Calculated properties

Crystal  Case  Functional  Remark  Result
amorphous InGaZnO4 of low density (5.24 g/cm³)  Zn atom (bonded to 4 O; 2.85 Å from the defect) at an O vacancy holding one H (charge -1; as H on metal; the missing O was bonded to 1 In, 1 Ga and 1 Zn; nearest metals Ga at 1.7 Å, Zn at 1.9 Å, Zn at 2.9 Å, In at 3.2 Å and In at 3.6 Å)  r2SCAN meta-GGA  such values missed their lab check; a learned potential made the glass; it may ionize in a larger cell; metals trap two of the electrons, and in HSE06 such forms are almost never as stable as charge +1; the sign means little, as η is near 1  ⁶⁷Zn NMR quadrupolar coupling parameter C_Q -29.1 MHz; EFG asymmetry parameter η 0.96
a-SiO₂ with 4.1 F/nm²  reaction RuO4 → RuO4* (with its Ru=O added across a bond of the surface's Si, which opens), 1.45 nm² cell, gas at 10 Pa  transition-state theory on HSE06-D3(BJ)//r2SCAN+rVV10  r2SCAN+rVV10 missed its lab check on sticking probabilities; a higher saddle may lie on the way; an unconfirmed saddle; one patch of a glass that a learned potential made; the product can fall back, so it assumes a further step that takes 1 s; the product is barely a minimum; the slab has a lower form; with estimated vibrations  log10(r_net / s⁻¹) per site at 150 °C, competing reactions neglected -20.8; log10(r_net / s⁻¹) per site at 250 °C, competing reactions neglected -19.2; log10(r_net / s⁻¹) per site at 350 °C, competing reactions neglected -18.1; log10(r_net / s⁻¹) per site at 450 °C, competing reactions neglected -17.3
slab model of the orthorhombic Pca21 HfO₂ (011) surface (free-standing, 8 cation layers)  polar axis c, with 3 × (O replaced by NH) on each face per 37 Å² cell  HSE06 on r2SCAN+rVV10 geometries  not checked against measurements; sensitive to the arrangement of H; the k-mesh can miss a band edge  EA (bulk band edge, positive polar face) -0.65 eV; electron affinity from the bulk CBM at the negative polar surface 0.73 eV
clean Ru(0001) surface  N atom (bonded to 2 C and Si, and to Ru of the surface; one of 2 alike) of intact adsorbed SiMe2(NMe2)2, coverage 0.99 per nm²  r2SCAN ΔSCF on r2SCAN+rVV10 geometries  not checked against measurements  N 1s core-level shift relative to N bonded to 2 C and Si in gas-phase SiMe2(NMe2)2 after adding the work function of the adsorbate-free surface 1.13 eV; initial-state part of the N 1s shift (relative to N bonded to 2 C and Si in gaseous SiMe2(NMe2)2, after adding the adsorbate-free surface's work function) 3.59 eV; final-state (screening) part of the N 1s shift (relative to N bonded to 2 C and Si in gaseous SiMe2(NMe2)2, after adding the adsorbate-free surface's work function) -2.46 eV
clean Mo(110) surface  C atom (bonded to H and 2 N) of intact adsorbed 1,2,4-triazole, coverage 0.89 per nm²  r2SCAN ΔSCF on r2SCAN+rVV10 geometries  not checked against measurements  core-level C 1s binding-energy shift (relative to C bonded to H and 2 N in gaseous triazole, 1.32 and 1.36 Å from its heavy neighbours, after adding the adsorbate-free surface's work function) -1.71 eV; initial-state part of the C 1s shift (relative to C bonded to H and 2 N in gaseous triazole, 1.32 and 1.36 Å from its heavy neighbours, after adding the adsorbate-free surface's work function) 1.85 eV; final-state (screening) part of the C 1s shift (relative to C bonded to H and 2 N in gaseous triazole, 1.32 and 1.36 Å from its heavy neighbours, after adding the adsorbate-free surface's work function) -3.56 eV
bare silicon (100) with p(2×2) dimer buckling  one impact of a neutral 50 eV Ar atom, incident at 30° from the normal, on a line that passes 0.40 Å from Si 0.7 Å below the top and 1.33 Å from Si 1.4 Å below the top, slab at 0 K, at the moment of the greatest force on the projectile  r2SCAN+rVV10 on r2SCAN geometries  not checked against measurements; one trajectory, not a mean  system potential energy measured from that of the unperturbed target and the free projectile 20.49 eV
wurtzite AlN  hydrogen interstitial, net spin 0 μB at charge +1 and 1 μB at charge 0, in a metastable form at charge +1  HSE06 hybrid DFT  one charge is never the lowest (negative U); one vibration describes it poorly; from an extrapolated curve; such values missed their lab check  Huang–Rhys S of the final charge state 0 after a vertical transition at the geometry of charge state +1 36